Formula	Case	Functional	Remark	Result
H in place of one Si atom in the top plane of the Si-terminated ZrSi2(021) surface	axes c < a < b, H sits at the side of the vacancy, whose formation is included	rev-vdW-DF2	this method missed its lab check on pure metals	substitution energy E$_{sub}$, H on Si site, μ_H = ½ μ(H$_2$, gas), μ_Si = μ(bulk Si) -0.04 eV; ΔE$_{seg}$ (this site minus the equivalent site at 5.6 Å depth) -1.63 eV
amorphous InGaZnO_x (In/Ga/Zn molar ratio 2/1/3)	O atom (neighbours Zn at 1.90 Å (which has 4 O), In at 2.08 Å (5 O), In at 2.15 Å (6 O), In at 2.28 Å (6 O)), quenched sample no. 3, free of defects, convolved with a 1 eV broadening function, energies calibrated on the observed peak of ZnO	r²SCAN with half a core hole	such values missed their lab check; a learned potential made the glass	location of the 5th of 5 maxima in the O K-edge absorption cross-section 545.8 eV